InKTe₂ (space group I4/mcm); r²SCAN+rVV10, from the elastic constants; longitudinal sound speed of a polycrystal 2.84 km/s; shear sound speed of a polycrystal 1.67 km/s; Debye temperature from the elastic constants 169 K
B32 GaLi; r²SCAN; net moment 0.00 μB per atom
Al₉Ag₁₆B₇S₃₂ (space group I-4), NSP calculation; B3LYP; calculated band gap 3.34 eV
Sc₄GeSe₃ (space group R-3m); r²SCAN+rVV10; mean surface energy of the equilibrium shape 0.776 J/m²; share of the equilibrium shape on its main form of face 98 %; flatness of the equilibrium shape 1; elongation of the equilibrium shape 1; sphericity of the equilibrium shape 0.81; formation energy of a 5 nm particle -1.503 eV per atom
BiSc₂Te (space group Pbcm); r²SCAN+rVV10, at 300 K with vibrations; volume at 300 K with vibrations by r2SCAN 26.71 Å³ per atom
NbTa₅C₄ (space group C2/m), (1 1 -1) slab; r²SCAN; work function 3.53 eV
Ag2ZnSiO4 (space group Pc), neutral O vacancy; HSE06; change of the net moment by a vacancy 0.00 μB
Co₄HfMg (space group F-43m); r²SCAN; largest atomic moment 1.64 μB; magnetisation 0.79 T; size of the spin polarisation at Fermi level 62 %; lead of parallel spins over the best other order 63 meV per magnetic atom